Computed values

We ran DFT (r2SCAN) on an H atom (neighbours In at 1.78 Å (which has 4 O); nearest O at 2.72 and 2.74 Å) at an O vacancy holding one H (charge -1; as H on metal; the missing O was bonded to 3 In; nearest metals In at 2.0 Å, In at 2.6 Å, In at 2.9 Å, Zn at 3.1 Å and In at 3.6 Å) in InGaZnO₄ (amorphous, low density, 4.75 g/cm³) (remark: such values missed their lab check, which had only other elements; a learned potential made the glass; metals trap two of the electrons, and in HSE06 such forms are almost never as stable as charge +1) and found that its nuclear quadrupole coupling constant C_Q of ²H is 0.049 MHz and its η (EFG) is 0.17.